Computed values

Task: estimate the r2SCAN meta-GGA result for Al2Te2IBr (Cm).
Answer: one-dimensional root-mean-square displacement of iodine at 0 K 5.1 pm and one-dimensional root-mean-square displacement of iodine at room temperature 17.7 pm

Task: estimate the r2SCAN meta-GGA result for Ga7BN8 (Cm).
Answer: one-dimensional root-mean-square displacement of boron at 0 K 5.4 pm, one-dimensional root-mean-square displacement of boron at room temperature 6.4 pm, one-dimensional root-mean-square displacement of nitrogen at 0 K 4.8 pm, one-dimensional root-mean-square displacement of nitrogen at room temperature 6.0 pm, one-dimensional root-mean-square displacement of gallium at 0 K 3.4 pm and one-dimensional root-mean-square displacement of gallium at room temperature 5.6 pm

Q: What does r2SCAN meta-GGA give for orthorhombic SrSi6N8 (Imm2)?
A: The one-dimensional root-mean-square displacement of nitrogen at 0 K is 5.1 pm, the one-dimensional root-mean-square displacement of nitrogen at room temperature is 6.9 pm, the one-dimensional root-mean-square displacement of silicon at 0 K is 3.9 pm, the one-dimensional root-mean-square displacement of silicon at room temperature is 5.4 pm, the one-dimensional root-mean-square displacement of strontium at 0 K is 4.8 pm and the one-dimensional root-mean-square displacement of strontium at room temperature is 11.1 pm.

Q: What does r2SCAN meta-GGA give for BaErCuSe3 (Cmcm)?
A: The one-dimensional root-mean-square displacement of copper at 0 K is 5.2 pm, the one-dimensional root-mean-square displacement of copper at room temperature is 11.9 pm, the one-dimensional root-mean-square displacement of selenium at 0 K is 4.2 pm, the one-dimensional root-mean-square displacement of selenium at room temperature is 9.2 pm, the one-dimensional root-mean-square displacement of barium at 0 K is 4.1 pm and the one-dimensional root-mean-square displacement of barium at room temperature is 10.8 pm.